First-principles data

| Crystal | Symmetry | Theory | Density [g/cc] | Decomposition energy (negative if stable) [meV/atom] | Cohesive energy of the solid [eV/atom] |
|---|---|---|---|---|---|
| TiSn2O4 | P42/mbc | r2SCAN+rVV10 | 5.46 | 23 | 5.55 |
| Cd3BeO4 | Pmn21, #31 | r²SCAN | 6.46 | 107 | 3.88 |